With r²SCAN+rVV10, we obtain for the etch step NF3(g) → F (on 1 Si) + NF2 (on 1 Si) (NF3 breaking its N-F bond) on clean Pnma-NiSi(010) (shortest cell edge along b) (surface unit cell of 1.13 nm²) (remark: the surface is metastable, as it has a lower form) a F-N distance at the transition state (a bond that the reaction breaks) of 1.65 Å and a lower bound on the transition state's imaginary frequency of 339 cm-1.

Calculations on the gas-phase ion-pair formation e⁻ + MoCpCl(CO) → MoCp(CO)⁺ + Cl⁻ + e⁻ with B2GP-PLYP-D3(BJ)//ωB97X-D3(BJ) (remark: not checked against measurements) yield a thermochemical threshold energy at 0 K of 7.40 eV.

With B3LYP-D4/C-PCM with 12 explicit outer waters, we obtain for the aqueous [Hg(NH3)(OH)(H2O)2]⁺ ion (disphenoidal, singlet) a mean bond length from Hg to ammonia of 2.085 Å, a mean bond length from Hg to hydroxide of 2.028 Å, a mean bond length from Hg to water of 2.763 Å, a number of hydrogen bonds donated to the outer waters of 8 and a number of hydrogen bonds accepted from the outer waters of 4.

Calculations on MoO3* → MoO2* + O* on Mo(110) with harmonic transition-state theory on RPBE//rev-vdW-DF2 yield a log10 of the forward rate constant in s⁻¹ (200 °C) of 8.4, a log10 of the forward rate constant in s⁻¹ (300 °C) of 9.1, a log10 of the forward rate constant in s⁻¹ (400 °C) of 9.6, a log10 of the backward rate constant in s⁻¹ (300 °C, per site at unit coverages) of 3.4 and a log10 of the reaction probability per collision from the gas (300 °C) of 0.0.

Calculations on an isolated pair of neutral Na and Xe atoms (lowest electronic state found, head-on collision, by centre-of-mass energy) with scalar-relativistic r²SCAN (remark: not checked against measurements) yield a distance of closest approach (at 1 eV) of 2.447 Å, a distance of closest approach (at 3 eV) of 2.102 Å, a distance of closest approach (at 10 eV) of 1.726 Å, a distance of closest approach (at 30 eV) of 1.367 Å, a distance of closest approach (at 100 eV) of 1.019 Å and a distance of closest approach (at 300 eV) of 0.772 Å.

With HSE06 on r²SCAN geometries, we obtain for an O atom (bonded to 3 In; 1.83 Å from the defect) at interstitial H (charge -1; as a hydroxyl; nearest metals Ga at 2.5 Å, In at 2.7 Å, In at 2.9 Å, In at 2.9 Å and Zn at 3.0 Å) in amorphous InGaZnO4 (remark: such values missed their lab check; a learned potential made the glass; it may ionize in a larger cell; metals trap two of the electrons, and in HSE06 such forms are almost never as stable as charge +1; includes a lasting rearrangement of the glass) a quadrupole coupling C_Q of ¹⁷O of 4.03 MHz.

Calculations on the gas-phase reaction [Ga(CF3)3]2 → 2 Ga(CF3)3 with r²SCAN-D4//PBE0-D3(BJ) (remark: the dimer is a loose pair) yield a dissociation enthalpy at 298 K of 92.0 kJ/mol.

Calculations on the reaction O-H* + Hf(NMe2)4 → O-Hf(NMe2)3* + HNMe2 (Hf(NMe2)4 = tetrakis(dimethylamido)hafnium) at a full inhibitor layer of (dimethylamino)trimethylsilane (bound by SiMe3(NMe2) + H* → SiC3H9* + C2H7N; 2.7 per nm²) on amorphous WO3 with 4.1 OH per nm² (a model of tungsten's native oxide) (1.46 nm² cell, gas at 10 Pa) with transition-state theory on optB88-vdW//r²SCAN+rVV10 (remark: not checked against measurements; a surface atom is drawn up, over an unknown barrier; from a constrained structure, not a true saddle; one patch of a glass that a learned potential made; the true top may be higher; with estimated vibrations) yield a log10 of the net rate per site in s⁻¹, ignoring competing reactions (150 °C) of -33.9, a log10 of the net rate per site in s⁻¹, ignoring competing reactions (250 °C) of -28.4 and a log10 of the net rate per site in s⁻¹, ignoring competing reactions (350 °C) of -24.7.